formula, symmetry, case, theory, calculated band gap E_g [eV], experiment
W2TiS5Te, Cm, -, B3LYP+SOC, 0.93, -
monoclinic ClHK2S, P2_1/m, -, LDA+SOC, 3.18, -
tetragonal CoCu2O4Sr, P4/mmm, -, optB88-vdW+U, 0.00, -
trigonal Hf2Se4Te2W, P3m1, -, MGGAC, 0.00, -
tetragonal SiZr2, I4/mcm, -1.6% biaxial strain parallel to (001), DFT (LDA), 0.00, "unstrained SiZr2 (tetragonal, I4/mcm): band gap 0 eV (metallic, no gap)"
Pd3Cu5, Cmmm, +0.8% uniaxial strain along [001], hybrid DFT (HSE06), 0.00, -
Ga4PSb3, Cm, -2.4% biaxial strain in the (001) plane, optB88-vdW, 0.00, -
In4GaP4Sb, Imm2, at 4.5 GPa, N12-SX, 1.29, -
tetragonal MoPt, P4/mmm, -, DFT (LDA), 0.00, -
GaGeO3, P-31m, on the lattice of GaSiO3, hybrid DFT (HSE06), 5.19, -
CsRbCa2As2, P4mm, -, HISS+SOC, 2.23, -
monoclinic AsBiLa3Sb, C2/c, -, r2SCAN+SOC, 0.00, -
PdAu2In, Fm-3m, -, DFT (r2SCAN), 0.00, -
HfNb3Ru2, P4/mmm, -, DFT (r2SCAN), 0.00, -
trigonal GaN2Nb, P3m1, -, HISS+SOC, 0.00, -
tetragonal AlAsGa4N4, I-4m2, P = 10 GPa, HSE12, 0.00, -